At the B3LYP-D4/C-PCM with 12 explicit outer waters level, aqueous-phase [VOF(OH)(H2O)3] (octahedral, S = 1/2) (remark: a structure keeps a stray imaginary mode) shows a mean bond length ⟨V–F⟩ of 1.968 angstrom, an average V–O distance to the oxo ligands of 1.601 angstrom, a mean V–O(hydroxo) distance of 1.938 angstrom, an average V–OH₂ bond length of 2.154 angstrom, a number of H-bonds donated by the solute to the outer waters of 7 and a number of solute–outer water hydrogen bonds with the solute as acceptor of 4.